| Formula | Space group | Functional | Energy separation between the two highest valence bands [eV] |
|---|---|---|---|
| CdZr$_{2}$TeO$_{8}$ | #65 | r2SCAN | 0.19 |